Calculated properties

According to DFT-r2SCAN, Ge substituting for Al at the (211) twin boundary in θ-CuAl2 (substituting for Al 1.7 Å from the boundary plane, one solute atom per 0.74 nm²) (remark: not checked against measurements) has a ΔE_seg from a substitutional site in bulk CuAl2 (negative = attractive) of 0.03 eV.